Calculated properties

When Se4TiZr (P2/m, no. 10) is calculated with HSE (remark: doubtful: the average over energy may be far from the value at the Fermi level itself, and can even change the other way), the density of states within about 0.4 eV of the Fermi level is 0.052 states/eV per atom.

We ran SCAN+rVV10 on AuNiSb (F-43m, no. 216) and found that its density of states within about 0.4 eV of the Fermi level is 0.518 states/eV per atom.

When PSc3 (Pnma, no. 62) is calculated with GGA-PBEsol, the density of states within about 0.4 eV of the Fermi level is 1.093 states/eV per atom.

When the point defect Ga_Zn in BaNi3Zn2 (P6/mmm, no. 191) (dopant: Ga, 8.33%) is calculated with r²SCAN, the density of states within about 0.4 eV of the Fermi level is 0.472 states/eV per atom.